Simulation summary

methylated amorphous SiO<sub>2</sub> with 2.8 × 10¹⁴ Si-CH<sub>3</sub>/cm² and 1.4 × 10¹⁴ OH/cm² (SiOCH model), full inhibitor layer of butylamine (bound by BuNH2 + OH* → C4H10N* + H2O), 1.45 nm² cell, 0.7 molecules per nm²
functional: r2SCAN+rVV10
remark: another form might fill its gaps; one patch of a glass that a learned potential made; the slab may have a lower form; this layer may not form
vdW surface coverage fraction: 0.22
largest opening diameter: 9.0 Å
mean z<sub>top</sub> of the molecules above the surface: 0.9 Å

amorphous Si<sub>3</sub>N<sub>4</sub> surface with 4.3 NH<sub>2</sub> nm⁻² and 4.3 NH nm⁻², inhibitor layer of butanethiol (bound by BuSH + NH2* → C4H9S* + NH3), 1.16 nm² cell, 0.9 molecules per nm²
functional: r2SCAN+rVV10
remark: one patch of a glass that a learned potential made; the slab has a lower form; this layer may not form
vdW surface coverage fraction: 0.29
largest opening diameter: 7.3 Å
mean z<sub>top</sub> of the molecules above the surface: 3.8 Å

bare W(110) surface, inhibitor layer of pentanenitrile (bound by BuCN → C5H8N* + ½ H2), 1.48 nm² cell, 0.7 molecules per nm²
functional: r2SCAN+rVV10
vdW surface coverage fraction: 0.23
largest opening diameter: 8.4 Å
mean z<sub>top</sub> of the molecules above the surface: 4.1 Å